Simulation summary

Fe-Sn compound Fe3Sn, film with its surfaces parallel to the (0001) planes, thickness ≈ 8 Å
functional: DFT-PBEsol
net magnetic moment: 1.68 μB per atom

Fe-Pd compound FePd (R-3m), (11-20) slab, film 6.8 angstroms in thickness
functional: DFT (r2SCAN)
net magnetic moment: 1.76 μB per atom